Simulation summary

- strontium vanadium molybdenum oxide (SrVMoO<sub>6</sub>) (#1): r2SCAN+U first-order pressure coefficient of the electronic gap -14.3 meV/GPa, computed volume deformation potential of the band gap a<sub>V</sub> 1.26 eV, computed derivative of the smallest direct gap with respect to ln V 1.47 eV, fractional change in magnetic moment per fractional change in volume 0.20, bulk modulus 88.2 GPa
- C<sub>15</sub>H<sub>12</sub>ClNO<sub>2</sub> (#5): r2SCAN+rVV10 principal component of the electric field gradient at the nitrogen site -7.56 ×10²¹ V/m², asymmetry parameter of the electric field gradient at N 0.38, N quadrupolar coupling constant C<sub>Q</sub> (absolute value) 3.74 MHz, position of the highest-frequency peak in the nitrogen NQR spectrum 3.15 MHz, principal component of the electric field gradient at the chlorine site 34.9 ×10²¹ V/m², asymmetry parameter of the electric field gradient at Cl 0.13